## interstitial F near the interface of amorphous SiO2 on amorphous InGaZnO4, 1.7 Å into the amorphous InGaZnO4 from interface 2, bonded to 1 Ga + 1 Zn at charge +1, bonded to 1 In + 1 Zn at charge -1
HSE06 results
remark: one site in one model; its depth differs with its charge
net magnetic moment (spin only) in charge state -1: 0.00 Bohr magnetons
d_min of the F atom (bond to Zn, q = -1): 2.005 Å
IAO partial charge on F (charge state -1): -0.69 e

## substitutional C on the Si site near the SiO2/4H-SiC(1-100) interface, depth 1.3 Å on the 4H-SiC side of interface 2, 3C+1O coordination
HSE06 results
remark: one site in one model; its rebonding leaves an atom further out short of a bond
net magnetic moment (spin only) in charge state +2: 0.00 Bohr magnetons
d_min of the C atom (bond to O, q = +2): 1.333 Å
IAO partial charge on C (charge state +2): 0.41 e

## Si on Ga's site with added H near the interface of Al2O3 on cation-terminated In0.5Ga0.5As(001), 3.7 Å from interface 1 into the In0.5Ga0.5As, whose upper (001) face is cation-terminated and abuts Al2O3
HSE06 results
remark: one site in one model
net magnetic moment (spin only) in charge state 0: 0.00 Bohr magnetons